Simulation summary

According to GGA-PBEsol, ordered Ta0.5Nb0.5N in Fdd2, No. 43 has a density of states within about 0.4 eV of the Fermi level of 0.185 states/eV per atom and an energy relative to the Pmma order of -0.719 meV/atom.

According to GGA-PBEsol, Li3Co2NiO6 in C2/m, No. 12 (under biaxial strain of +0.8% in the (001) plane) (remark: doubtful) has a density of states within about 0.4 eV of the Fermi level of 0.435 states/eV per atom.

According to GGA-PBE, TaW7N8 in Fmm2, No. 42 has a density of states within about 0.4 eV of the Fermi level of 0.474 states/eV per atom.

At the GGA-PBEsol level, Ba2LaCu3O7 in Pmmm (+3% uniaxial strain along [001], other dimensions held) (remark: doubtful) shows a density of states within about 0.4 eV of the Fermi level of 0.342 states/eV per atom and a uniaxial stress, positive in tension of 4.705 GPa.

According to GGA-PBE, InNaO in P4/mmm, No. 123 has a density of states within about 0.4 eV of the Fermi level of 0.230 states/eV per atom.

At the GGA-PBE level, orthorhombic dimolybdenum carbide (under uniaxial strain of +3% in the [100] direction) shows a density of states within about 0.4 eV of the Fermi level of 0.626 states/eV per atom, an energy relative to the unstrained cell of 9.784 meV/atom and a uniaxial stress, positive in tension of 8.552 GPa.

In the lab, unstrained CrN (phase not stated) shows an ordered moment of 2.4 μB (for Cr, 77 K). According to revPBE, CrN in I4/mmm (-0.8% uniaxial strain along [110]) has a density of states within about 0.4 eV of the Fermi level of 0.469 states/eV per atom and a largest spin moment on one atom of 2.420 μB.

According to rev-vdW-DF2, OsFe3B8 in Amm2, No. 38 has a density of states within about 0.4 eV of the Fermi level of 0.337 states/eV per atom.

According to GGA-PBE, Rb2ScTa2O8 in P4/mmm, No. 123 has a density of states within about 0.4 eV of the Fermi level of 0.363 states/eV per atom.

According to LDA, ordered PbGe2.5Si2.5 in P3m1, No. 156 has a density of states within about 0.4 eV of the Fermi level of 0.114 states/eV per atom.

According to GGA-PBEsol, Co6FeNi7 in P4/mmm, No. 123 has a density of states within about 0.4 eV of the Fermi level of 1.486 states/eV per atom, a spin polarisation near the Fermi level of -75.52 % and a largest spin moment on one atom of 2.788 μB.

At the PBE+D3(BJ) level, W3ReS8 in Pmm2 shows a density of states within about 0.4 eV of the Fermi level of 0.224 states/eV per atom.

According to LDA, Ru2CoNi2Si10 in R3m, No. 160 has a density of states within about 0.4 eV of the Fermi level of 0.344 states/eV per atom.

According to GGA-PBE, Li4Fe3CoO8 in R-3m, No. 166 (uniaxial ε_[0001] = +1%, ε⊥ = 0) has a density of states within about 0.4 eV of the Fermi level of 0.534 states/eV per atom, a spin polarisation near the Fermi level of 1.17 % and a largest spin moment on one atom of 3.732 μB.

At the GGA-PBE level, TiNbCuRuAl4 in P-4m2, No. 115 (uniaxial ε_[100] = +3%, ε⊥ = 0) shows a density of states within about 0.4 eV of the Fermi level of 0.659 states/eV per atom, an energy relative to the unstrained cell of 7.488 meV/atom and a uniaxial stress, positive in tension of 5.290 GPa.

According to GGA-PBE, β-cupric pyrophosphate (external pressure of 3 GPa) has a density of states within about 0.4 eV of the Fermi level of 0.452 states/eV per atom and a largest spin moment on one atom of 0.000 μB.